Calculated properties

| compound | symmetry | case | functional | result |
|---|---|---|---|---|
| Li4SrAl | P6/mmm | - | linear response in r2SCAN | electron-phonon coupling λ 0.42 |
| Mg3MoN4 | Pmn21 | (230) facet | DFT-r2SCAN | surface energy 1.33 J/m2 |